DFT results

With r2SCAN, we obtain for an O atom (bonded to 2 In, 1 Ga and 1 Zn; 2.55 Å from the defect) at interstitial H (charge -1; as H on metal; nearest metals Ga at 1.6 Å, Zn at 2.0 Å, Ga at 2.6 Å, Zn at 3.1 Å and In at 3.2 Å) in a-InGaZnO4 at a low density of 5.53 g/cm³ (remark: not checked against measurements; a learned potential made the glass; usually not the lowest form at this charge; without the cell's charged background, about 0.2 eV higher per unit of positive charge; with the core hole its sign may differ) a ΔE_B(O 1s, initial state) with respect to the pristine-film O average of 0.29 eV and an initial-state chemical shift of the O 1s XPS binding energy from the same atom's defect-free value of -0.03 eV.